## V2Co2Au (100) (P4/mbm, No. 127), 13.6 Å thin film
MACE-MPA-0 (machine-learned potential) results
surface energy: 2.18 J/m²

## Ti4Ru5Sn (110) (P4/mmm, No. 123), 4.3 Å thin film
r²SCAN results
surface energy: 2.24 J/m²